DFT results

| Compound | Space group | System | Functional | V/N [A^3/atom] |
|---|---|---|---|---|
| B2 CoAl | Pm-3m | - | DFT (LDA) | 10.8 |
| BaSrHfTiO₆ | F4̄3m, no. 216 | -1.6% biaxial strain in the (001) plane | DFT-PBEsol | 12.9 |
| PdNi₃Si₄ | Pm, no. 6 | +3% biaxial strain in the (001) plane | PET-OMat-S (machine-learned potential) | 13.2 |
| Ga₄P₃N | P4̄3m, no. 215 | - | PET-OMAD-S (machine-learned potential) | 17.6 |
| HfSnS4 | P-4m2 | at 1.5 GPa | MACE-MPA-0 (machine-learned potential) | 21.4 |
| CdHgAsCl | P3m1, no. 156 | - | optB88-vdW | 31.5 |
| Pb₄SnSeTe₄ | Imm2, no. 44 | +1.2% uniaxial strain along [001] | DFT-PBE | 34.2 |
| Sc₂InGa₃N₆ | Pm, no. 6 | - | PET-OMAD-S (machine-learned potential) | 10.6 |